DFT results

| formula | space group | system | method | mean nearest-neighbour distance [Å] | slab thickness between the outermost nuclei [Å] | shortest interatomic distance d_min [Å] |
|---|---|---|---|---|---|---|
| intermetallic Zr₃ZnIn₂ | #123 | (110) surface, 8.7 Å film | r²SCAN | 2.970 | 6.908 | 2.847 |